a-InGaZnO (In:Ga:Zn = 2:3:1) with one O atom replaced by F, at an O site originally bonded to Ga at 1.86 Å, Ga at 1.87 Å, In at 2.30 Å
functional: HSE06 (relaxed in HSE06)
remark: a learned potential made the glass; not checked against measurements; one site in one model; one of its charges may have a lower form; includes a lasting rearrangement of the glass
transition level (+/-) below E_c: -0.60 eV

Cl-doped amorphous In-Ga-O (one Cl_O, In:Ga = 1:1), at an O site originally bonded to Ga at 1.83 Å, In at 2.09 Å, In at 2.10 Å
functional: HSE06 hybrid DFT
remark: a learned potential made the glass; not checked against measurements; one site in one model; one of its charges may have a lower form; the ion has left its site, so it's more like an interstitial near a neutral vacancy; includes a lasting rearrangement of the glass
transition level (+/-) below E_c: -0.77 eV

oxygen vacancy in amorphous In–Ti–O (In:Ti = 5:1), mean over sites
functional: HISS
remark: a learned potential made the glass; not checked against measurements; single trapped electrons weren't searched, and may be lower in hybrids; leaves out sites that trap nothing, so probably too deep for the whole film; some of its traps are shallow in r2SCAN, and may ionise in a larger cell
transition level (2+/0) below E_c: -0.15 eV
E_c − E(+2/0), both charge states taken after any downhill hop: -0.24 eV
ε(+2/0) referenced downward from E_CBM, both charge states constrained to one site: 0.33 eV

interstitial oxygen in amorphous indium zinc oxide (In:Zn = 5:1), at a site where it rests at charge 0 as a peroxide ion, with O bonded to In at 2.19 Å, In at 2.20 Å, In at 2.64 Å, and O bonded to In at 2.13 Å, In at 2.29 Å
functional: HSE06 hybrid DFT
remark: a learned potential made the glass; not checked against measurements, and a related check on crystals missed; the RPA puts such levels lower in energy; one site in one model; includes a lasting rearrangement of the glass
transition level (0/2-) below E_c: 0.53 eV